Calculated properties

Neutral Te_In (next to 1 In, 2 Se and 1 Te) in trigonal In2Ga2S2TeSe (#157) (cell size N_atoms = 24) was studied in GGA-PBEsol (remark: doubtful), where its net μ_spin per cell equals 0.001 μ_B and its largest local magnetic moment (spin contribution) equals 0.000 μ_B.
cubic BaSrZrTiO6 (#216) was studied in MACE-MPA-0+D3(BJ) (machine-learned potential), where its average volume per atom equals 13.6 Å3/atom.
The (10-10) surface of wurtzite BeO (P63mc) (18.7 Å film) was studied in Tersoff (force field), where its surface formation energy equals 0.75 J/m^2.
tetragonal KAg intermetallic (#123) was studied in PET-OMat-S (machine-learned potential) (remark: doubtful: the cell and its end members may not have kept one structure), where its ΔH_mix from the Fm-3m end members K and Ag equals 72.90 meV/atom.
tetragonal yttrium scandium nitride YSc4N5 (#87) was studied in GGA-PBE, where its G_VRH equals 142.9 GPa, its Hill Young's modulus EH equals 341.6 GPa, its stiffness matrix element C11 equals 372.7 GPa, its stiffness matrix element C12 equals 92.31 GPa, its stiffness matrix element C13 equals 97.57 GPa and its stiffness matrix element C33 equals 359.1 GPa.
A neutral Ta vacancy in D022 TaAl3 (I4/mmm) (36-atom cell) was studied in revPBE, where its density of states N(E) averaged over approximately EF ± 0.4 eV equals 0.236 states/eV per atom.
Within HSE03, an ultrathin sheet of orthorhombic Sn2AsBr (#31) (2 layers thick) is found to have an electron affinity χ of 4.61 eV.
Within DFT-LDA, neutral Pt_Ge in orthorhombic platinum digermanide (#58) (24-atom simulation cell, Pt-rich chemical potentials) (remark: doubtful: it includes the strain energy of another functional's geometry) is found to have a formation energy of 0.55 eV.
Within GGA-PBEsol, orthorhombic ZrSi2O6 (#21) is found to have a calculated band gap of 5.05 eV.
cubic lanthanum palladium arsenide La3Pd3As4 (#220) was studied in r2SCAN+SOC, where its density of states N(E) averaged over approximately EF ± 0.4 eV equals 0.752 states/eV per atom.
Neutral V_Si in monoclinic LaScSi2O7 (#5) (cell size N_atoms = 33) was studied in r²SCAN, where its net μ_spin per cell equals 2 μ_B and its largest local magnetic moment (spin contribution) equals 0.872 μ_B.
Within revPBE+D3(BJ), a sheet of SrH4O3 (Pmc21) (2 layers) is found to have an electron affinity χ of 1.95 eV.
Se (P3121) was studied in PBE+D3(BJ), where its a-axis length equals 4.040 Å, its c-axis length equals 5.134 Å, its density equals 5.422 g cm⁻³, its average nearest-neighbor distance equals 2.445 Å and its mean bond length at the Se site for 2-fold coordination equals 2.445 Å. In experiments on it, a = 4.36, c = 4.95 Å (gray, 298 K) and the density is 4.8 g/cm³ (hexagonal, 300 K).
NbW2CN2 (C2) was studied in PET-OMAD-S (machine-learned potential), where its G_VRH equals 205.0 GPa and its Hill Young's modulus EH equals 515.1 GPa.
The (110) surface of FeAl (Pm-3m) (8.0 Å film) was studied in PW91, where its total magnetic moment per atom equals 0.65 μ_B/atom.
monoclinic W3MoS7Te (#8) was studied in PBE+D3(BJ), where its enthalpy of formation equals -0.84 eV per atom.
Within LAK, neutral V_Ta (site 1 of 2) in monoclinic tantalum niobium nitride TaNbN2 (#8) (pure-element reservoirs, 24-atom supercell) (remark: doubtful: it includes the strain energy of another functional's geometry) is found to have a formation energy of 2.90 eV.
Within GGA-PBEsol, rhombohedral trinickel disulfide(0001) surface (#155) (14.0-Å-thick slab) is found to have a surface formation energy of 1.55 J/m^2.
Within rev-vdW-DF2, Zr_Ti in orthorhombic titanium monosilicide (#65) (12.5% Zr doping) is found to have a density of states N(E) averaged over approximately EF ± 0.4 eV of 0.563 states/eV per atom.
An ultrathin sheet of Janus PtSSe (#156) (4 layers thick) was studied in PBE+D3(BJ), where its cleavage energy Ecl equals 0.75 J/m^2.
The (11-20) surface of PbCdTe2 (R-3m) (6.7 Å film) was studied in GGA-PBE, where its electron affinity χ equals 4.52 eV.
monoclinic Cu2HfZr3 intermetallic (#8) was studied in GGA-PBEsol, where its density of states N(E) averaged over approximately EF ± 0.4 eV equals 1.001 states/eV per atom and its enthalpy of mixing ΔH_mix from the C2/m end members CuZr2 and CuHf2 equals 2.950 meV/atom.
Within GGA-PBEsol, orthorhombic PtRuPd2Ni2Si3 (#38) is found to have a density of 10.18 g cm⁻³, an average nearest-neighbor distance of 2.341 Å, an a-axis length of 3.586 Å, a b lattice parameter of 10.11 Å, a c-axis length of 6.395 Å and a mean bond length at the Pd site for 11-fold coordination of 2.700 Å.
Within GGA-PBEsol, the (110) surface of tetragonal Co3Ni intermetallic (#123) (5.2-Å-thick slab) is found to have a total magnetic moment per atom of 1.47 μ_B/atom.